{"compound": "Na3Sc(BO3)2", "space_group": "P-1", "method": "r²SCAN", "ΔH_f [eV per atom]": -2.67}